## magnesium cadmium telluride (Mg3CdTe4) (P-43m), Rh substituting for Cd, ordered alloy, under the most favorable growth conditions for the defect, Δμ_Rh = -0.04 eV and Δμ_Cd = -0.26 eV relative to the elemental phases
r2SCAN+rVV10 with HSE06 band edges results
remark: the defect may not keep this charge in a larger cell; an unsure finite-size correction; not checked against measurements
energy of formation for net charge +3 with the electron chemical potential at the VBM: 1.94 eV

## magnesium zinc selenide (MgZn3Se4) (P-43m), Fe interstitial, chemically ordered alloy, growth conditions giving the lowest formation energy, Δμ(Fe) = 0 eV with respect to elemental Fe
r2SCAN with HSE06 band edges results
remark: a lower state may be missing; not checked against measurements
energy of formation for net charge +2 with the electron chemical potential at the VBM: -0.35 eV
energy of formation for net charge +1 with the electron chemical potential at the VBM: 0.71 eV
energy of formation for net charge 0 with the electron chemical potential at the VBM: 3.25 eV
energy of formation for net charge -1 with the electron chemical potential at the VBM: 6.54 eV
formation energy ΔEf with the Fermi level at the center of the bandgap: 2.03 eV

## cubic ceric oxide, Ni interstitial, at the chemical-potential limit giving the lowest formation energy, Δμ(Ni) = 0 eV (elemental reference)
r2SCAN with HSE06 band edges results
remark: a lower state may be missing; an unsure finite-size correction; not checked against measurements
energy of formation for net charge +6 with the electron chemical potential at the VBM: -5.55 eV
energy of formation for net charge +5 with the electron chemical potential at the VBM: -4.74 eV

## cristobalite-like germanium(IV) selenide (I-42d), Re substituting for Ge, μ_Re = 0 eV and μ_Ge = 0 eV, referenced to the elements
r2SCAN+rVV10 with HSE06 band edges results
remark: an unsure finite-size correction; not checked against measurements
energy of formation for net charge -5 with the electron chemical potential at the VBM: 12.70 eV

## tetragonal BaTiO3 (P4mm), Cu on Ti's site, in the growth that favours it most, with chemical potentials relative to the elements of -0.47 eV for Cu and -8.88 eV for Ti
r2SCAN with HSE06 band edges results
remark: the perfect host is probably unstable at 0 K; not converged with the cell's size; not checked against measurements
energy of formation for net charge +1 with the electron chemical potential at the VBM: 1.55 eV

## α-molybdic anhydride (Pnma), Se substituting for O, 4c site, 1 molybdenum neighbours, average distance 1.67 Å, chemical potentials fixed at the pure-element values
DFT-HSE06 results
remark: an unsure finite-size correction; a lower state may be missing; not checked against measurements
energy of formation for net charge +6 with the electron chemical potential at the VBM: -7.27 eV

## Al4Sb3As (P-43m), Ir substituting for Al, ordered structure, atoms exchanged with the bulk elements
DFT-HSE06 results
remark: a hybrid suits this metal reservoir poorly; not checked against measurements
energy of formation for net charge -1 with the electron chemical potential at the VBM: 3.15 eV

## BiSbTe3 (P2/m), Pd on Sb's site, an ordered alloy, in the growth that favours it most, with chemical potentials relative to the elements of -0.87 eV for Pd and -0.2 eV for Sb
r2SCAN+rVV10 with HSE06 band edges results
remark: an unsure finite-size correction; not checked against measurements
energy of formation for net charge 0 with the electron chemical potential at the VBM: 1.34 eV
energy of formation for net charge -1 with the electron chemical potential at the VBM: 1.36 eV
energy of formation for net charge -2 with the electron chemical potential at the VBM: 1.93 eV
energy of formation for net charge -3 with the electron chemical potential at the VBM: 2.30 eV
formation energy ΔEf with the Fermi level at the center of the bandgap: 1.06 eV

## InAlP2 (P-4m2), La on In's site, in the growth that favours it most, with chemical potentials relative to the elements of -2.87 eV for La and 0 eV for In
r2SCAN with HSE06 band edges results
remark: not checked against measurements
energy of formation for net charge 0 with the electron chemical potential at the VBM: 2.27 eV
formation energy ΔEf with the Fermi level at the center of the bandgap: 2.27 eV

## rhombohedral Bi2Se3 (R-3m), interstitial Al, in the growth that favours it most, with chemical potentials relative to the elements of -1.53 eV for Al
r2SCAN+rVV10 with HSE06 band edges results
remark: a lower state may be missing; not checked against measurements
energy of formation for net charge +3 with the electron chemical potential at the VBM: -1.05 eV
formation energy ΔEf with the Fermi level at the center of the bandgap: 0.16 eV

## magnesium zinc selenide (MgZnSe2) (P-4m2), K interstitial, chemically ordered alloy, growth conditions giving the lowest formation energy, Δμ(K) = -1.44 eV with respect to elemental K
r2SCAN+rVV10 with HSE06 band edges results
remark: a lower state may be missing; not checked against measurements
energy of formation for net charge +1 with the electron chemical potential at the VBM: 0.71 eV
energy of formation for net charge 0 with the electron chemical potential at the VBM: 3.28 eV
formation energy ΔEf with the Fermi level at the center of the bandgap: 2.18 eV

## gamma-indium(II) selenide, Mn interstitial, at the chemical-potential limit giving the lowest formation energy, Δμ(Mn) = -0.68 eV (elemental reference)
r2SCAN+rVV10 with HSE06 band edges results
remark: a lower state may be missing; not checked against measurements
energy of formation for net charge +2 with the electron chemical potential at the VBM: -0.11 eV
energy of formation for net charge 0 with the electron chemical potential at the VBM: 1.95 eV
energy of formation for net charge -1 with the electron chemical potential at the VBM: 3.42 eV
formation energy ΔEf with the Fermi level at the center of the bandgap: 1.04 eV